First-principles data

At the HSE level, B on C's site next to Be on Si's site in 4H-SiC (P63mc) (4H polytype, charge -2, spin 1/2, on the hexagonal site of Si and the quasi-cubic site of C, about Cs symmetry, nucleus: Be with 3 C at 1.85 Å and 1 B at 2.12 Å, part of the defect, 2.12 Å from the atom with the most spin) shows a ⁹Be hyperfine tensor principal value of least absolute size of -3.12 MHz, an intermediate-magnitude principal ⁹Be hyperfine value of -3.17 MHz and a ⁹Be hyperfine eigenvalue with the largest magnitude of -13.3 MHz.

According to HSE, the $\mathrm{Be_{C}}$-$\mathrm{Mg_{C}}$ associate in diamond (C) (charge 0, spin 1, about C3v symmetry, nucleus: Be with 6 C at 1.63 to 1.89 Å and 1 Mg at 1.90 Å, part of the defect, 3.47 Å from the atom with the most spin) has a ⁹Be hyperfine tensor principal value of least absolute size of 0.35 MHz, an intermediate-magnitude principal ⁹Be hyperfine value of 0.71 MHz and a ⁹Be hyperfine eigenvalue with the largest magnitude of 0.71 MHz.